Calculated properties

[PBEsol] TlGeSbBr₆ (P312), neutral missing Br atom, supercell size: 27 atoms: mean outward NN displacement Δr around the defect = -0.234 Å, greatest distance moved by any host atom = 0.398 Å